Calculations on AcTe3 in Cmcm with r2SCAN+rVV10 yield a heat of formation of -1.25 eV per atom.
With HSE06, we obtain for Li3In3W2O12 in R3 a calculated smallest direct gap of 4.54 eV.
In the lab, BaGa2SnSe6 (trigonal, R3) shows a density of 5.253 g/cm³ (153 K, calculated from X-ray cell). Calculations on BaGa2SnSe6 in P1 with r²SCAN yield a mass density of 5.05 g cm⁻³, an energy above the convex hull of competing phases of 27 meV per atom and an E_coh of 3.61 eV per atom.
With r²SCAN, we obtain for AlTi4N5 in P4/nmm a calculated electronic band gap of 0.00 eV.
With a calculation of effective masses (r2SCAN on HSE06's structure, without spin-orbit coupling), we obtain for HfGeO4 in I41/a a hole effective mass in the lightest direction of 2.27 m₀, a largest principal effective mass of holes of 29.33 m₀, a separation ΔE between the top valence band and the next lower band at the hole band edge of 0.00 eV, a smallest splitting between the lowest and next conduction bands near the conduction band minimum of 0.61 eV and a minimum energy spacing between the highest and second-highest valence bands near the band edge of 0.00 eV.
With HSE06, of the electrons alone, at long wavelengths, we obtain for GaAlSb2 in P-4m2 a linear birefringence of 0.001 and a refr. index of 3.440.
With r²SCAN, we obtain for Li9Cu5Si5 in I-4 a total magnetic moment per atom of 0.00 μ_B/atom.
With r2SCAN+D3, we obtain for bismuth orthotantalate in C2/c a heat of formation of -2.44 eV per atom.
With a calculation of effective masses (r2SCAN on HSE06's structure, without spin-orbit coupling), we obtain for gallium sesquioxide in P-3m1 a hole effective mass in the lightest direction of 0.98 m₀, a largest principal effective mass of holes of 9.33 m₀, a separation ΔE between the top valence band and the next lower band at the hole band edge of 0.63 eV, a smallest r²SCAN direct gap between the first and second conduction bands near the band edge of 2.86 eV and a minimum energy spacing between the highest and second-highest valence bands near the band edge of 0.36 eV.
Calculations on fcc lutetium(III) hydride with r²SCAN yield an atomic volume of 7.7 Å³/atom.
Calculations on NiHfS2 in P-3m1 with r2SCAN+rVV10 yield a mass density of 7.35 g cm⁻³, an energy above the convex hull of competing phases of 89 meV per atom and an E_coh of 5.70 eV per atom.
With r²SCAN, we obtain for NbBeC in P-6m2 a calculated electronic band gap of 0.00 eV.
Calculations on LaY in P63/mmc with PBEsol yield an electrical resistivity at 300 K of 68.8 micro-ohm cm.
With r²SCAN, we obtain for MgPt2Ga2Ge in P-4m2 a spectral bandwidth of optical hyperbolicity of 0.00 eV, a chroma √(a*² + b*²) of 21, a L* colour parameter of 85, a CIELAB a* of 3, a colour coordinate b* of 21 and a minimum principal-axis plasma energy ħω_p,min of 6.21 eV.
With isotropic Eliashberg theory in PBEsol, we obtain for LuZrTcZn in P4mm a Tc (isotropic Migdal–Eliashberg) of 0.5 K.
Calculations on NiThF6 in R-3 with r2SCAN+U yield an atomic volume of 11.0 Å³/atom.
Calculations on ScCuBe4 in P-6m2 with phonons alone in r2SCAN, at 300 K yield a r2SCAN electron mean free path at 300 K of 9.3 nm.
Calculations on Li2TeCl6 in P-31m with HSE06 yield a calculated electronic band gap of 3.49 eV.
With r²SCAN, we obtain for ZrMo5Tc6 in P4/mmm a heat of formation of -0.03 eV per atom.
With r²SCAN, we obtain for Ac2MgHfO6 in P21/c a mass density of 9.18 g cm⁻³ and an E_coh of 6.83 eV per atom.
Experimentally, MgSnO3 (phase not stated) has an optical gap of 3.38 eV (film, direct allowed, spray-deposited from 1:1 Mg:Sn solution, annealed at 500 C, Tauc plot). Calculations on ilmenite-type magnesium metastannate with HSE06 yield a calculated electronic band gap of 4.32 eV.
Calculations on LaNi2Al4Si in Immm with PBEsol yield a heat of formation of -0.61 eV per atom.
With r²SCAN, we obtain for NaAlSiS4 in I-4 a hydrostatic piezoelectric strain constant of 0.0 pC/N, a largest shear piezoelectric strain constant of 79.6 pC/N and a maximum thickness-shear electromechanical coupling coefficient k² of 18.1 %.
With the Wannier-Mott model (on r2SCAN's masses and permittivity), we obtain for BaTa2S4 in P2221 a Wannier-Mott exciton radius of 18.8 Å and an excitonic binding energy EB from the Mott–Wannier model of 0.035 eV.